[r²SCAN] AuSc₄SiC₂ (P6̄m2, #187), 197Au Mössbauer spectrum: ΔEQ(Au) = 2.84 mm/s, main component Vzz of the EFG tensor at Au = 26.8 ×10²¹ V/m², EFG asymmetry parameter η at the Au site = 0.00
[r²SCAN] AuRuTa₂ (I4/mmm, #139), 197Au Mössbauer spectrum: ΔEQ(Au) = -0.21 mm/s, main component Vzz of the EFG tensor at Au = -2.00 ×10²¹ V/m², EFG asymmetry parameter η at the Au site = 0.00